formula	space group	system	theory	remark	result
ZrW2O8 (zirconium tungstate)	C2/m, monoclinic	-	optB86b-vdW	-	magnetic moment per atom 0.00 μB per atom
monoclinic distrontium silicate	-	-	hybrid DFT (HSE06)	-	calculated minimum vertical gap between the valence and conduction bands 6.46 eV
In17Al6SbO36	P1	-	hybrid DFT (HSE06)	-	calculated band gap Eg 1.61 eV
Zr2GaSb3	P-4m2	(001) surface	DFT (r2SCAN)	-	γ_surf 0.78 J m-2
Ga2Mn2Si	P-3m1, trigonal	(11-21) surface plane	DFT (r2SCAN)	-	workfunction 4.41 eV
GeSb4SiZn2	I-4, tetragonal	-	DFT (r2SCAN)	-	average volume per atom 27.9 Å³ per atom
Bi2SnSe4	R-3m	-	r2SCAN+rVV10	-	magnetic moment per atom 0.00 μB per atom
Ni7Pt4	P-1	-	DFT (r2SCAN)	-	modulus of rigidity 88 GPa; modulus of elasticity 231 GPa
Al8Ga3P12Y	P1, triclinic	-	B3LYP	-	calculated band gap Eg 2.97 eV
Ga3MgTb	I-4m2, tetragonal	-	DFT (r2SCAN)	-	mean E_vac for a set of vacancies 0.13 eV
Ag2HgSnTeS3	Cm	-	r2SCAN+rVV10	-	formation energy from the elements -0.24 eV per atom
CdKP	P4/nmm, tetragonal	-	DFT (r2SCAN)	-	average volume per atom 25.7 Å³ per atom
Sc2Se3 (scandium sesquiselenide)	Fddd, orthorhombic	P interstitial	the study of a defect (r2SCAN, against HSE06's band edges)	-	E_form (mid-gap Fermi level, growth conditions favoring the defect) 2.62 eV; interstitial formation energy at mid-gap (elemental reference) 2.62 eV
HfZr2	P6/mmm, hexagonal	(10-11) surface plane	DFT (r2SCAN)	-	workfunction 3.85 eV
Ba5Ru2O9(O2)	C2/c	-	hybrid DFT (HSE06)	-	calculated band gap Eg 2.71 eV
AgCuAl2O4	P-6m2	-	DFT (r2SCAN)	-	modulus of rigidity 72 GPa; modulus of elasticity 190 GPa
Rh16NbW7O48	Fmmm	(100) surface	DFT (r2SCAN)	-	γ_surf 1.36 J m-2
InS3Sc	Cmc21, orthorhombic	-	DFT (r2SCAN)	-	formation energy from the elements -1.44 eV per atom
BCsLi2S3	Pnma, orthorhombic	-	r2SCAN+rVV10	-	magnetic moment per atom 0.00 μB per atom
Ir2LuSc	P4/mmm, tetragonal	-	DFT (r2SCAN)	-	formation energy from the elements -1.06 eV per atom
O12ScY7	C2/c, monoclinic	-	hybrid DFT (HSE06)	-	calculated band gap Eg 5.54 eV
Ag16CoHg8O32Si7	P1, triclinic	-	DFT (r2SCAN)	-	largest local moment 2.84 μB; saturation magnetisation μ_0M_s 0.00 T; energy gain of the FM state over the most stable alternative spin configuration -1 meV per magnetic atom
K4O4Zr	P-1, triclinic	-	r2SCAN+rVV10	-	formation energy from the elements -2.28 eV per atom
rutile tin(IV) oxide	-	H interstitial	DFT (r2SCAN)	may include the filling of a band	E_bind (single H interstitial) -0.62 eV